Calculated properties

When Li3VO4·8H2O (P1) is calculated with r²SCAN and r²SCAN+rVV10, the highest polar longitudinal frequency is 3350 cm-1.
When Cu2CoF6 (C2/m) is calculated with r²SCAN+U and HSE06, the highest polar longitudinal frequency is 691 cm-1.